At the r2SCAN meta-GGA level, Zn2Li10O7 (Amm2) shows a theoretical least direct gap of 1.61 eV.